First-principles data

According to GGA-PBEsol, the Fr₂ScAgCl₆(110) surface (#225) (7.3 Å film) has a surface energy of 0.19 J/m².
According to rVV10, a Sn-on-vanadium substitution in VTe₂ (#164) (1 in 9) has a substitution energy of 0.60 eV.
According to optB88-vdW, In substituting for Si in MgNi2Si2 (I4/mmm) (1 in 10) (remark: doubtful: it includes the strain energy of another functional's geometry) has a substitution energy of 1.37 eV.
At the HSE level, the Cu₃Si(0001) surface (#194) (6.1 Å film) (remark: doubtful: it includes the strain energy of another functional's geometry) shows a surface energy of 1.17 J/m².
According to r²SCAN+SOC, Nb3Mo4 (R-3) has a density of states within about 0.4 eV of the Fermi level of 0.593 states/eV per atom.
According to r²SCAN, a neutral N vacancy (next to 3 Mg, 2 Ta and 1 Ti) in Mg₄Ta₃TiN₈ (#166) (32-atom cell, from the pure elements) has a defect formation energy of 3.62 eV.
At the GGA-PBEsol level, CoAuSn4 (P4/mmm) shows an elastic constant C33 of 131.5 GPa, an elastic constant C44 of 19.29 GPa, a Poisson's ratio (Hill average) of 0.369, a longitudinal speed of sound in a polycrystal of 3.641 km/s, a transverse speed of sound in a polycrystal of 1.659 km/s and an elastic Debye temperature of 199.2 K.
At the r²SCAN level, a Ga-on-Al substitution (site 1 of 2) in Nb₁₂MoAl₃ (#47) (1 in 6) shows a density of states within about 0.4 eV of the Fermi level of 0.947 states/eV per atom.